Calculated properties

Task: estimate the GGA-PBE result for tetragonal magnesium cobalt germanide (MgCo4Ge6) [I-42m].
Answer: computed k-mesh bandgap (can be wider than the actual bandgap, values under 0.1 eV given as 0) 0.00 eV

Task: estimate the GGA-PBEsol result for a two-dimensional (2D) nanosheet of TiBr3 (titanium(III) bromide).
Answer: magnetic moment per atom 0.2 Bohr magnetons per atom

Task: estimate the GGA-PBE result for rhombohedral intermetallic PtCu3Al [R3m].
Answer: E_f -0.1 eV/atom

Task: estimate the LDA (VWN) result for MgTe [F-43m].
Answer: directionally averaged hole effective mass (harmonic mean) 0.390 m0

Task: estimate the GGA-PBE result for AgIn [P4/mmm] (+1.2% biaxial strain in the (001) plane).
Answer: cell volume per atom 22 A^3/atom

Task: estimate the r2SCAN+rVV10 result for tetragonal tin zinc oxide (SnZnO2) [P4mm] (at 6 GPa) (remark: doubtful).
Answer: directionally averaged hole effective mass (harmonic mean) 0.490 m0

Q: What does LAK give for tetragonal BaPbGe2O6 [P4/mmm]?
A: The computed direct band gap is 0.498 eV.

Task: estimate the r²SCAN result for NbSiC2 [P-4m2].
Answer: E_f 0.1 eV/atom

Task: estimate the GGA-PBE result for tetragonal barium lithium tin selenide (BaLi2SnSe4) [P-421m].
Answer: E_f -0.9 eV/atom

Task: estimate the GGA-PBEsol result for orthorhombic vanadium tungsten nitride (VWN2) [Imm2] ((010) in-plane biaxial strain of -2%).
Answer: cell volume per atom 9 A^3/atom

Task: estimate the WC result for trigonal intermetallic CoAg2Cu5 [P3m1].
Answer: cell volume per atom 13 A^3/atom

Task: estimate the GGA-PBEsol result for a two-dimensional (2D) nanosheet of Mo3S4Se2.
Answer: conduction-band effective mass 0.50 m0

Q: What does GGA-PBE give for TiTa2Nb2N5 [R3m] (at 8 GPa)?
A: The volume strain εV is -2.457 %.

Q: What does WC give for rhombohedral iron cobalt indium silicide (Fe2Co4InSi) [R-3m]?
A: The magnetic moment per atom is 1.3 Bohr magnetons per atom.

Q: What does mBJ give for monoclinic ordered Si0.5Ge0.5O2 [P21/c] ((001) plane strained biaxially by +2.25%, remaining dimensions unchanged)?
A: The computed direct band gap is 4.340 eV.

Task: estimate the TPSS result for rhombohedral intermetallic Ni3Pd3In2 [R3m] (at 3 GPa).
Answer: near-Fermi-level density of states (DOS, window half-width ≈ 0.2 eV) 0.664 states/eV per atom

Task: estimate the HSE06@PBE result for orthorhombic sodium yttrium zirconium oxide (NaYZr2O6) [Amm2].
Answer: computed direct band gap 5.390 eV

Task: estimate the SevenNet-0 (machine-learned potential) result for orthorhombic mercury lead oxide (HgPbO3) [Cmcm] (remark: without LO-TO splitting).
Answer: highest optical phonon frequency at Γ 475 cm-1

Q: What does GGA-PBEsol give for orthorhombic ordered Hf0.75Zr0.25Se2 [Pmm2]?
A: The density is 7.575 g cm⁻³, the average nearest-neighbor distance is 2.650 Å, the unit-cell edge length a is 4.564 Å, the b-axis lattice constant is 9.119 Å, the unit-cell edge length c is 6.628 Å and the mean Se-site bond distance (CN = 2) is 2.653 Å.

Task: estimate the r2SCAN+rVV10 result for monoclinic lanthanum nickel tin oxide (La2NiSnO6) [P21/c] (FM).
Answer: E_f -2.8 eV/atom

Q: What does PET-OMat-S (machine-learned potential) give for hexagonal intermetallic Au3Cu3Sn2 [P-6m2] ((0001) in-plane biaxial strain of -1%)?
A: The ΔE vs. the undeformed cell is 0.703 meV/atom and the half-trace of the in-plane stress tensor (compression negative) is -0.678 GPa.

Q: What does GGA-PBEsol give for orthorhombic tantalum niobium oxide (TaNbO5) [Pmc21] ([100] axis strained by -4.5%, remaining dimensions unchanged)?
A: The conduction-band effective mass is 0.57 m0.

Q: What does PBE+D3(BJ) give for rhombohedral As2Te2S [R3m] (remark: without LO-TO splitting)?
A: The highest optical phonon frequency at Γ is 231 cm-1.

Q: What does GFN1-xTB (tight binding) give for C [Fd-3m] (-3% biaxial strain in the (001) plane, other dimensions held)?
A: The conduction-band effective mass is 0.35 m0.
Measurements on unstrained C (diamond, Fd-3m) find an electron mass of 0.386 m_e (single crystal, conductivity, time-resolved cyclotron resonance).